Calculated properties

| formula | space group | functional | bulk modulus [GPa] |
|---|---|---|---|
| Sc$_{3}$CdC | Pm$\bar{3}$m | PET-MAD-S 1.6 (machine-learned potential) | 92 |